First-principles data

We ran ωB97M-V//ωB97X-D3(BJ) on gaseous TeH(SMe) (name: hydrido(methanethiolato)tellurium) and found that its Te(5p) character of the attached electron's orbital at the anion's equilibrium geometry is 53 %, its S(3p) character of the attached electron's orbital at the anion's equilibrium geometry is 40 % and its rms radius of the added electron's orbital at the anion equilibrium geometry is 2.4 Å.
We ran ωB97M-V//ωB97X-D3(BJ) on gaseous TeMe(NHMe) (name: methyl(methylamido)tellurium) (remark: the ion is at best metastable) and found that its Te(5p) character of the attached electron's orbital at the anion's equilibrium geometry is 72 %, its N(2p) character of the attached electron's orbital at the anion's equilibrium geometry is 18 %, its added-electron orbital character not attributable to occupied free-atom shells (geometry-optimized anion) is 5 % and its rms radius of the added electron's orbital at the anion equilibrium geometry is 2.1 Å.
When gaseous TeMe(SH) (name: methyl(sulfanyl)tellurium) is calculated with ωB97M-V//ωB97X-D3(BJ), the Te(5p) character of the attached electron's orbital at the anion's equilibrium geometry is 58 %, the S(3p) character of the attached electron's orbital at the anion's equilibrium geometry is 36 % and the rms radius of the added electron's orbital at the anion equilibrium geometry is 2.4 Å.